{"formula": "RhIn2", "sg": "I4/mcm", "case": "neutral In_Rh defect, in the rhodium-rich limit, using a cell of 24 atoms", "xc": "HSE06", "remark": "doubtful: it includes the strain energy of another functional's geometry", "energy of formation [eV]": 3.18}
{"formula": "Ta2CrSe6", "sg": "C2/m", "case": "2D form, 2-layer", "xc": "PBEsol+DMFT", "calculated Eg [eV]": 0.00}
{"formula": "Bi2Se2Te", "sg": "R3m", "case": "2D form, 2-layer", "xc": "HSE06+D3", "average nearest-neighbor distance [Å]": 2.961, "thickness t measured between outermost atomic centres [Å]": 17.12, "average interlayer spacing [Å]": 10.06}
{"formula": "FeCo2S4", "sg": "I41/amd", "case": "Cu_Fe defect, sublattice concentration 1/4", "xc": "PBEsol", "density of electronic states g(E) within roughly 0.4 eV on either side of the Fermi level [states/eV per atom]": 0.622}
{"formula": "SrYAuSe3", "sg": "P21/m", "case": "(010) surface, 4.1 Å film", "xc": "r2SCAN+D3(BJ)", "electron affinity (EA) [eV]": 3.56}
{"formula": "Ba2Sr2P2O", "sg": "I4/mmm", "case": "(100)-oriented surface, t_film = 4.8 Å", "xc": "LDA", "surface formation energy [J/m^2]": 0.64}
{"formula": "CsRbSe6", "sg": "P1", "xc": "MS-B86bl", "remark": "doubtful: it includes the strain energy of another functional's geometry", "enthalpy of formation [eV per atom]": -0.54}
{"formula": "Pd2Au3Cu", "sg": "C2/m", "xc": "PBEsol", "density of electronic states g(E) within roughly 0.4 eV on either side of the Fermi level [states/eV per atom]": 0.464}
{"formula": "Sr3Tl6AsP5", "sg": "Cm", "xc": "r2SCAN", "mass per unit volume [g/cm³]": 6.722, "average nearest-neighbor distance [Å]": 2.791, "unit cell dimension a [Å]": 7.371, "b [Å]": 12.77, "cell parameter along the c axis [Å]": 9.352, "cell angle beta (conventional cell) [degrees]": 105.2}
{"formula": "CaPdAuGa2", "case": "(100) surface slab, thickness ≈ 8 Å, indices referred to the ordered cell", "xc": "HSEsol", "remark": "doubtful", "density of electronic states g(E) within roughly 0.2 eV on either side of the Fermi level [states/eV per atom]": 0.507}
{"formula": "Ti5Ru4Rh", "sg": "P4/mmm", "xc": "r2SCAN", "enthalpy of formation [eV per atom]": -0.84}
{"formula": "ZrS2Br2", "case": "neutral V_S defect (site 2 of 2) in a sheet, 30-atom cell, μi = μi(pure element)", "xc": "r2SCAN", "energy of formation [eV]": 0.32}
{"formula": "MoRh2Cu", "sg": "I4/mmm", "xc": "BEEF-vdW", "density of electronic states g(E) within roughly 0.4 eV on either side of the Fermi level [states/eV per atom]": 0.662}
{"formula": "Mn2Au3Al", "sg": "P4mm", "case": "neutral V_Al defect, 24 atoms/cell", "xc": "LDA", "density of electronic states g(E) within roughly 0.4 eV on either side of the Fermi level [states/eV per atom]": 0.517, "spin polarization ratio near the Fermi energy [%]": -34.41, "net spin magnetisation per cell [μB]": 32.55, "largest on-site spin moment [μB]": 3.873}
{"formula": "Ni3Cu2Ga", "sg": "P-3m1", "xc": "PBEsol", "remark": "doubtful: the cell is unstable against strain in DFT", "second-order elastic constant C11 [GPa]": 327.5, "second-order elastic constant C12 [GPa]": 155.3, "second-order elastic constant C13 [GPa]": 100.5, "second-order elastic constant C33 [GPa]": 379.5, "second-order elastic constant C44 [GPa]": 34.80}
{"formula": "V2Cr2Al5", "sg": "Immm", "xc": "r2SCAN", "remark": "doubtful: the cell is unstable against strain in DFT", "incompressibility [GPa]": 99}